First-principles data

| Crystal | Symmetry | Case | Method | Mass per unit volume [g/cm³] | Average nearest-neighbor distance [Å] | Shortest P–neighbor distance in the first coordination shell [Å] | First-shell P bond distance (max.) [Å] | Perpendicular strain ε⊥ along the (001) normal [%] | lab value |
|---|---|---|---|---|---|---|---|---|---|
| zinc-blende BP | F-43m | +3% biaxial strain in the (001) plane | GGA-PBEsol | 2.872 | 1.988 | 1.988 | 1.988 | -1.407 | unstrained BP (sphalerite, F-43m): density 2.97 g/cm³ (theoretical (X-ray) density) |